Computed values

At the LAK level, rock-salt AgCl [Fm-3m, No. 225] shows a polycrystalline shear modulus in the Voigt-Reuss-Hill approximation of 8.49 GPa, an E_VRH of 24.01 GPa, a C11 of 62.93 GPa, a C12 of 37.73 GPa and a C44 of 6.49 GPa. Experimentally, it has a shear modulus of 7.94 GPa (rock salt, 295 K, Hill average of single-crystal elastic constants, ultrasonic pulse), a Young's modulus of 20 GPa, a C11 of 58.6 GPa (295 K), a C12 of 37.65 GPa (single crystal, 230 K) and a C44 of 6.16 GPa (rock-salt, single crystal, 300 K).
At the PET-OMat-S+D3(BJ) (machine-learned potential) level, Ga8Te2Se3S3 [Cm] shows a polycrystalline shear modulus in the Voigt-Reuss-Hill approximation of 15.87 GPa, an E_VRH of 40.30 GPa and a VRH Poisson's ratio of 0.270.
At the MACE-MPA-0 (machine-learned potential) level, CrHfCN [Cm, No. 8] shows a polycrystalline shear modulus in the Voigt-Reuss-Hill approximation of 121.4 GPa, an E_VRH of 310.7 GPa, a highest Gamma-point phonon wavenumber of the calculated cell of 526.5 cm^-1, a VRH Poisson's ratio of 0.280, an isotropic aggregate VP of 6.105 km/s and a vt (polycrystal) of 3.376 km/s.
According to PET-MAD-S 1.6 (machine-learned potential), InSi2SbO8 [I-4m2] has a polycrystalline shear modulus in the Voigt-Reuss-Hill approximation of 98.49 GPa, an E_VRH of 254.5 GPa, a C11 of 365.3 GPa, a C12 of 58.97 GPa, a C13 of 139.1 GPa and a C33 of 473.4 GPa.